- NbSi4C5 (I-4): GFN1-xTB (tight binding) C33 258.2 GPa, C44 112.7 GPa, isotropic Poisson ratio (VRH) 0.298, longitudinal wave velocity of the polycrystalline aggregate 8.890 km s⁻¹, S-wave velocity of the polycrystalline material 4.771 km s⁻¹, Θ_D (elastic) 697.2 K
- NiCu3Ag2 (P-3m1): PBEsol C33 253.2 GPa, C44 45.96 GPa, isotropic Poisson ratio (VRH) 0.347, longitudinal wave velocity of the polycrystalline aggregate 4.766 km s⁻¹, S-wave velocity of the polycrystalline material 2.308 km s⁻¹, Θ_D (elastic) 327.7 K
- Y3CuZn2Al3 (No. 189): PBEsol C33 119.0 GPa, C44 80.00 GPa, isotropic Poisson ratio (VRH) 0.250, longitudinal wave velocity of the polycrystalline aggregate 5.379 km s⁻¹, S-wave velocity of the polycrystalline material 3.106 km s⁻¹, Θ_D (elastic) 383.3 K
- Zr2GeN (P63/mmc): HSE06 C33 287.5 GPa, C44 127.1 GPa, isotropic Poisson ratio (VRH) 0.286, longitudinal wave velocity of the polycrystalline aggregate 6.306 km s⁻¹, S-wave velocity of the polycrystalline material 3.450 km s⁻¹, Θ_D (elastic) 457.9 K
- MoNi6Al (No. 123): PBEsol C33 316.8 GPa, C44 137.4 GPa, isotropic Poisson ratio (VRH) 0.298, longitudinal wave velocity of the polycrystalline aggregate 6.468 km s⁻¹, S-wave velocity of the polycrystalline material 3.469 km s⁻¹, Θ_D (elastic) 515.7 K
- Ti6In2N (No. 123): PBEsol C33 165.7 GPa, C44 83.40 GPa, isotropic Poisson ratio (VRH) 0.316, longitudinal wave velocity of the polycrystalline aggregate 5.875 km s⁻¹, S-wave velocity of the polycrystalline material 3.046 km s⁻¹, Θ_D (elastic) 405.7 K
- Sc2TiN3 (No. 139): HSE06 C33 478.9 GPa, C44 196.0 GPa, isotropic Poisson ratio (VRH) 0.194, longitudinal wave velocity of the polycrystalline aggregate 10.15 km s⁻¹, S-wave velocity of the polycrystalline material 6.256 km s⁻¹, Θ_D (elastic) 937.1 K
- Al3N2P (No. 156): PBEsol C33 314.0 GPa, C44 47.65 GPa, isotropic Poisson ratio (VRH) 0.301, H_V (empirical estimate) 8.965 GPa, longitudinal wave velocity of the polycrystalline aggregate 8.436 km s⁻¹, S-wave velocity of the polycrystalline material 4.497 km s⁻¹
- Rb2NaIrCl6 (I4/m): PBEsol C33 36.26 GPa, C44 3.38 GPa, isotropic Poisson ratio (VRH) 0.367, longitudinal wave velocity of the polycrystalline aggregate 2.942 km s⁻¹, S-wave velocity of the polycrystalline material 1.348 km s⁻¹, Θ_D (elastic) 153.4 K
- AlB3P2As2 (P3m1): PBEsol C33 299.4 GPa, C44 57.95 GPa, isotropic Poisson ratio (VRH) 0.250, H_V (empirical estimate) 10.54 GPa, longitudinal wave velocity of the polycrystalline aggregate 7.309 km s⁻¹, S-wave velocity of the polycrystalline material 4.220 km s⁻¹
- TiCuAl3 (No. 156): PBEsol C33 199.1 GPa, C44 48.82 GPa, intraband plasma frequency ω_p (isotropic average) 4.460 eV, ω_p (basal plane) 3.503 eV, intraband plasma energy for polarisation parallel to the c axis 5.928 eV, ρ_0λ averaged over transport directions 11.52 10⁻¹⁶ Ω m²
- LaY2HfO (No. 123): PBEsol C33 133.3 GPa, C44 53.06 GPa, intraband plasma frequency ω_p (isotropic average) 3.643 eV, ω_p (basal plane) 3.508 eV, intraband plasma energy for polarisation parallel to the c axis 3.898 eV, ρ_0λ averaged over transport directions 13.51 10⁻¹⁶ Ω m²
- NbReSeTe3 (No. 156): rVV10 C33 64.34 GPa, C44 13.50 GPa, isotropic Poisson ratio (VRH) 0.298
- Ag2HfP2 (No. 164): LDA C33 163.5 GPa, C44 76.76 GPa, isotropic Poisson ratio (VRH) 0.317, longitudinal wave velocity of the polycrystalline aggregate 4.807 km s⁻¹, S-wave velocity of the polycrystalline material 2.487 km s⁻¹, Θ_D (elastic) 320.3 K
- LaAgZnAl2 (I-4m2): HSE06 C33 117.8 GPa, C44 48.89 GPa, isotropic Poisson ratio (VRH) 0.249, longitudinal wave velocity of the polycrystalline aggregate 4.835 km s⁻¹, S-wave velocity of the polycrystalline material 2.795 km s⁻¹, Θ_D (elastic) 334.6 K
- Mg6AgZn (I4/mmm): PBEsol C33 44.04 GPa, C44 33.79 GPa, isotropic Poisson ratio (VRH) 0.342, longitudinal wave velocity of the polycrystalline aggregate 4.475 km s⁻¹, S-wave velocity of the polycrystalline material 2.195 km s⁻¹, Θ_D (elastic) 270.1 K